* WN on β-Ga2O3(-201): DFT (r2SCAN) interface energy -1.43 J/m²
* ZrIr2 on diamond(110): DFT (r2SCAN) interface energy 4.36 J/m²
* interface between V₃Pd and 3C-SiC(100): DFT (r2SCAN) interface energy 1.70 J/m²
* interface between Ni₃Si and Si(110), with interfacial Te: DFT (r2SCAN) interface energy 0.75 J/m²
* Lu3Si5 on Si(001), with segregated Mo: DFT (r2SCAN) interface energy 0.80 J/m²
* interface between Hf₃Rh₅ and GaN(0001̄): DFT (r2SCAN) interface energy 1.92 J/m²
* interface between WIr₃ and ZnO(101̄0): DFT (r2SCAN) interface energy 2.11 J/m²
* interface between YAu and InP(100): DFT (r2SCAN) interface energy -1.07 J/m²
* ZrPt3 on β-Ga2O3(100): DFT (r2SCAN) interface energy 0.36 J/m²
* interface between V₃Rh and InGaP₂(001): DFT (r2SCAN) interface energy 0.19 J/m²
* interface between TiC and diamond(100): DFT (r2SCAN) interface energy 4.03 J/m²
* interface between WC and AlGaAs₂(001): DFT (r2SCAN) interface energy 2.48 J/m²
* interface between LaC₂ and BAs(001): DFT (r2SCAN) interface energy -0.56 J/m²
* interface between Sc₃RuC₄ and Si(100): DFT (r2SCAN) interface energy 0.34 J/m²
* ZrGe on GaAs(110): DFT (r2SCAN) interface energy 0.20 J/m²
* interface between ScPt₃ and Ge(110): DFT (r2SCAN) interface energy 0.11 J/m²
* interface between ScNi₂ and GaN(101̄0): DFT (r2SCAN) interface energy 0.76 J/m²
* interface between IrTe₂ and Si(100): DFT (r2SCAN) interface energy 0.52 J/m²
* interface between Be and ZnTe(001): DFT (r2SCAN) interface energy 1.54 J/m²
* interface between PtGe₂ and Ge(100): DFT (r2SCAN) interface energy 0.91 J/m²
* interface between AuIn₂ and AlGaAs₂(001): DFT (r2SCAN) interface energy 0.73 J/m²
* interface between AuPb₂ and AlN(0001): DFT (r2SCAN) interface energy 2.03 J/m²
* interface between VB and InAlAs₂(110): DFT (r2SCAN) interface energy 2.04 J/m²
* interface between GdB₆ and Ge(110): DFT (r2SCAN) interface energy 1.23 J/m²
* V on diamond(110): DFT (r2SCAN) interface energy 1.95 J/m²
* interface between Nb₃Ga and 3C-SiC(110): DFT (r2SCAN) interface energy 1.52 J/m²
* VPt2 on 6H-SiC(0001): DFT (r2SCAN) interface energy 1.12 J/m²
* NiSi on Si(111), with segregated Ge: DFT (r2SCAN) interface energy 1.21 J/m²
* interface between Sc₂Sb and Ge(100): DFT (r2SCAN) interface energy -0.39 J/m²
* interface between YSi and GaAs(100): DFT (r2SCAN) interface energy -0.96 J/m²
* interface between Hf₂Si and Si(111), with interfacial B: DFT (r2SCAN) interface energy 0.93 J/m²
* interface between Zr and Si(100): DFT (r2SCAN) interface energy -3.03 J/m²